(110) cubic Pd₇Zn surface (Fm-3m) / DFT (r2SCAN) / work function 4.8 eV